First-principles data

formula  space group  theory  result
CsRbSb₂Sn₂  P3m1, no. 156  r2SCAN+rVV10  quadrupole coupling size (Rb) 8.45 MHz; highest NQR line (Rb) 4.22 MHz
LaAgGa5  P4/mmm  r2SCAN  calculated band gap 0.0 eV
In₃ScY₂  P4/mmm, no. 123  r2SCAN  formation energy -0.6 eV/atom
Cu5Ge  R32  r2SCAN  plasma frequency 6.32 eV; rms Fermi velocity 7.91 ×10⁵ m/s; resistivity times mean free path 10.4 ×10⁻¹⁶ Ω m²; lowest plasma frequency 6.32 eV; highest plasma frequency 6.33 eV; resistivity times mean free path along best axis 9.88 ×10⁻¹⁶ Ω m²